When Ca$_2$MgPd$_2$ [P4/mbm] is calculated with r2SCAN, the colour CIELAB (L*) is 83, the colour CIELAB (a*) is -1, the colour CIELAB (b*) is 13 and the colour CIELAB (C*) is 13.
When SrAgZn11 [C2/m] is calculated with r2SCAN, the colour CIELAB (L*) is 89, the colour CIELAB (a*) is 0.00, the colour CIELAB (b*) is 0.00 and the colour CIELAB (C*) is 1.
When In12Sn6Bi [R-3m] is calculated with r2SCAN, the colour CIELAB (L*) is 92, the colour CIELAB (a*) is 1, the colour CIELAB (b*) is 0.00 and the colour CIELAB (C*) is 1.
We ran r2SCAN on Hf$_3$SiC$_2$ [P6$_3$/mmc] and found that its colour CIELAB (L*) is 78, its colour CIELAB (a*) is 0.00, its colour CIELAB (b*) is 2 and its colour CIELAB (C*) is 2.